Calculated properties

formula & space group & system & theory & result \\
\hline
Co₇Ni & Fm3̄m & - & PET-OMat-S (machine-learned potential) & bulk modulus 170 GPa \\
CdZn₂Se₂Te & P3m1 & neutral Va_{Zn} center (next to 1 Se and 3 Te), supercell of 24 atoms & DFT-r2SCAN & average outward displacement of the defect's nearest neighbors -0.107 Å; maximum change in position of a host atom 0.134 Å \\